r²SCAN+U gives spinel Co3O4 a number of electrons in occupied 3d states per Co atom of 7.2, a DOS-weighted average of E − E_VBM over occupied Co 3d states of -2.23 eV, a number of electrons in occupied 2p states per O atom of 5.1 and a DOS-weighted average of E − E_VBM over occupied O 2p states of -3.78 eV.

r²SCAN+rVV10 predicts that SrZr4Se8 (space group R-3m, no. 166) has a number of electrons in occupied 4d states per Zr atom of 2.8, a number of electrons in occupied 4p states per Se atom of 4.6 and a DOS-weighted average of E − EF over occupied Se 4p states of -3.67 eV.

r²SCAN+U predicts that K2CuCr2O8·2H2O (space group P-1) has a number of electrons in occupied 2p states per O atom of 4.8, a DOS-weighted average of E − E_VBM over occupied O 2p states of -2.38 eV, a number of electrons in occupied 1s states per H atom of 0.3 and a DOS-weighted average of E − E_VBM over occupied H 1s states of -7.23 eV.

r²SCAN predicts that Y2AgGa3 (space group Fmmm, no. 69) has a number of electrons in occupied 4p states per Ga atom of 2.4 and a DOS-weighted average of E − EF over occupied Ga 4p states of -2.66 eV.